Calculations on a (100) slab of cubic Sc<sub>3</sub>ZnO (No. 221) with BEEF-vdW, on RPBE's structures yield an adsorption energy ΔE_H calculated with the BEEF-vdW functional of -0.88 eV.
Calculations on a (101) slab of orthorhombic ScPtGe (No. 62) with BEEF-vdW, on RPBE's structures yield an adsorption energy ΔE_H calculated with the BEEF-vdW functional of -0.18 eV, a ΔE_CH<sub>3</sub>* (BEEF-vdW) of 0.59 eV and a difference in adsorption energies (H minus CH<sub>3</sub>) at the BEEF-vdW level of -0.77 eV.